DFT results

Within r²SCAN+rVV10, orthorhombic perovskite NaMgF3(010) grown on orthorhombic Rh2O3(100) is found to have a work of separation per unit area of 2.04 J/m², a closest atomic contact across the interface of 2.08 Å and an interface dipole of -0.142 eV.